First-principles data

formula, symmetry, case, functional, result
tetragonal Pd2PtAl5, I4/mmm, with the lattice vectors of Al5PtNi2, PET-OMat-S (machine-learned potential), elastic constant C44 83.54 GPa; Poisson's ratio (Voigt–Reuss–Hill average) 0.367; polycrystalline longitudinal sound velocity 6.039 km s⁻¹; polycrystalline shear wave velocity 2.764 km s⁻¹; Debye temperature from elastic constants 388.9 K
In4NP3, P3m1, -, r2SCAN, "elastic constant C44 28.72 GPa; Poisson's ratio (Voigt–Reuss–Hill average) 0.308; hardness (Vickers, empirical estimate) 5.027 GPa; polycrystalline longitudinal sound velocity 4.856 km s⁻¹; polycrystalline shear wave velocity 2.557 km s⁻¹; Debye temperature from elastic constants 298.9 K"